First-principles data

compound; space group; case; observed; functional; result
BeGeLa₂O₆; C2; -; -; r²SCAN; "density 5.66 g/cm³; energy above competing phases 92 meV/atom; cohesive energy 6.27 eV/atom"
B₄ScTa; Pbam; -; -; r²SCAN; "density 7.29 g/cm³; energy above competing phases 276 meV/atom; cohesive energy 6.80 eV/atom; states at Fermi level 0.13 per eV per atom"
ordered In₀.₅Ga₀.₅S; Pnma; -; -; r2SCAN+rVV10; "density 4.35 g/cm³; energy above competing phases 44 meV/atom; cohesive energy 3.65 eV/atom"
CuDySi; P6₃/mmc; -; -; r²SCAN; "density 7.65 g/cm³; energy above competing phases -67 meV/atom; states at Fermi level 0.37 per eV per atom"
BeSe₃Si; Cm; no spin; -; r2SCAN+rVV10; "density 4.26 g/cm³; cohesive energy 3.91 eV/atom"
Tl2Zn3Te4; C2/c; -; -; r²SCAN; "density 7.01 g/cm³; energy above competing phases 43 meV/atom; cohesive energy 2.42 eV/atom"
tetragonal InTe; I4/mcm; -; density = 6.29 g/cm³ (tetragonal); r2SCAN+rVV10; "density 6.28 g/cm³; energy above competing phases 67 meV/atom; cohesive energy 2.95 eV/atom; states at Fermi level 0.02 per eV per atom"
AsBrCd₂; Pmc2₁; -; -; r2SCAN+rVV10; "density 5.33 g/cm³; energy above competing phases 30 meV/atom; cohesive energy 2.26 eV/atom"
Rh₃SbSn₂; P-62m; -; -; GGA-PBEsol; "density 9.61 g/cm³; energy above competing phases 91 meV/atom; states at Fermi level 0.52 per eV per atom"
rocksalt zinc monoxide; Fm-3m; -; "density = 6.91 g/cm³ (rock salt); ZnO (P63mc): cohesive energy = 173.8 kcal/mol, or 3.768 eV per atom (atomization energy per formula unit)"; r²SCAN; "density 6.96 g/cm³; energy above competing phases 103 meV/atom; cohesive energy 3.69 eV/atom"
TaAlB4; P6/mmm; -; -; r²SCAN; "density 7.91 g/cm³; energy above competing phases 45 meV/atom; cohesive energy 6.41 eV/atom; states at Fermi level 0.11 per eV per atom"
Ba5Bi4; Cmce; no spin; -; r2SCAN+rVV10; "density 6.59 g/cm³; cohesive energy 3.56 eV/atom"